Task: estimate the LAK result for cubic antiperovskite Ca3GeO (space group Pm-3m).
Answer: optical transition energy (median) 2.410 eV

Task: estimate the DFT (PBEsol) result for Mo3Ta4 (space group C2/m, monoclinic) (remark: without LO-TO splitting).
Answer: maximum zone-center phonon frequency (no LO-TO splitting) 246 cm^-1

Q: What does HSE06 hybrid DFT give for GeC (germanium carbide) (space group R3m, rhombohedral)?
A: The formation energy per atom is 0.35 eV per atom.

Task: estimate the HSE06 hybrid DFT result for PtCeSi (space group I41md, tetragonal) (at 3 GPa).
Answer: cell volume per atom 19.8 A^3/atom